Simulation summary

Q: What does HSE06 with r²SCAN's spin-orbit shift give for PdSe2/In2Se3-tet bilayer?
A: The calculated lower sheet's gap is 1.50 eV and the calculated upper sheet's gap is 2.25 eV.